DFT results

Si2W in I4/mmm, paired W and Si vacancies by DFT (PBEsol) (remark: not checked against measurements; may not be converged with the cell's size) => binding energy (positive if they attract) (Si vacancy and W vacancy) 0.35 eV
Si on W's site beside a vacancy of S in free-standing monolayer 2H-WS2 by hybrid DFT (HSE06) (remark: not checked against measurements) => binding energy (positive if they attract) (between neutral defects) 1.79 eV